| crystal | space group | method | result |
|---|---|---|---|
| YIr2Ga2 | I4/mmm | r2SCAN meta-GGA | ρλ figure of merit along the worst transport axis 11.4 ×10⁻¹⁶ Ω m² |
| Sc4MgAgGa2 | R-3m, rhombohedral | r2SCAN meta-GGA | ρλ figure of merit along the worst transport axis 21.2 ×10⁻¹⁶ Ω m² |
| LaMgInBi3 | P21/m, monoclinic | r²SCAN+rVV10 | ρλ figure of merit along the worst transport axis 139 ×10⁻¹⁶ Ω m² |
| LiSc2MgHg4 | R-3m, rhombohedral | r2SCAN meta-GGA | ρλ figure of merit along the worst transport axis 15.3 ×10⁻¹⁶ Ω m² |
| Sc2AlSn2 | Immm, orthorhombic | r2SCAN meta-GGA | ρλ figure of merit along the worst transport axis 29.0 ×10⁻¹⁶ Ω m² |
| ordered Hf0.5Zr4.5Zn | P4/mmm, tetragonal | r2SCAN meta-GGA | ρλ figure of merit along the worst transport axis 27.2 ×10⁻¹⁶ Ω m² |
| Y6AuSe2S3 | C2/m, monoclinic | r2SCAN meta-GGA | ρλ figure of merit along the worst transport axis 44.6 ×10⁻¹⁶ Ω m² |
| TaNb4Pt | P21/m, monoclinic | r2SCAN meta-GGA | ρλ figure of merit along the worst transport axis 12.1 ×10⁻¹⁶ Ω m² |
| Hf2TaPd | P4/mmm | r2SCAN meta-GGA | ρλ figure of merit along the worst transport axis 18.6 ×10⁻¹⁶ Ω m² |
| ordered ZrSn0.5Si0.5Te | P-4m2, tetragonal | r2SCAN meta-GGA | ρλ figure of merit along the worst transport axis 178 ×10⁻¹⁶ Ω m² |
| Ba3Au3O | C2/m, monoclinic | r2SCAN meta-GGA | ρλ figure of merit along the worst transport axis 54.6 ×10⁻¹⁶ Ω m² |
| AgAu4Zn2Al | R-3m, rhombohedral | r2SCAN meta-GGA | ρλ figure of merit along the worst transport axis 11.1 ×10⁻¹⁶ Ω m² |
| RhP2 | Pnnm, orthorhombic | r2SCAN meta-GGA | ρλ figure of merit along the worst transport axis 26.8 ×10⁻¹⁶ Ω m² |
| Ca2Ni16In | R3m, rhombohedral | r2SCAN meta-GGA | ρλ figure of merit along the worst transport axis 16.6 ×10⁻¹⁶ Ω m²; spin polarization P of the electric current 65 % |
| La2NiRhSn4 | Amm2, orthorhombic | r2SCAN meta-GGA | ρλ figure of merit along the worst transport axis 41.8 ×10⁻¹⁶ Ω m² |
| NbVMo3 | Cmcm, orthorhombic | r2SCAN meta-GGA | ρλ figure of merit along the worst transport axis 9.89 ×10⁻¹⁶ Ω m² |